First-principles data

Calculations on a neutral vacant barium site (next to 4 Cu and 12 Ga) in Ba$_{2}$CuGa$_{7}$ (P4mm, tetragonal) (30-atom cell, from the pure elements) with WC (remark: doubtful: it includes the strain energy of another functional's geometry) yield a formation energy E$_{f}$ of 3.87 eV. Calculations on a sheet of NbSn3S8 (C2/m) (1 layer) with HSE06+D3(BJ) (remark: doubtful) yield a workfunction of 5.78 eV. With LDA, we obtain for SnSeS (Pc) a m$_{e}$* of 0.24 m_0. Calculations on a germanium substitutional on arsenic in AsB$_{4}$P$_{2}$Sb (Cm, monoclinic) (1 in 4) with GGA-PBEsol yield a substitution energy of 0.83 eV.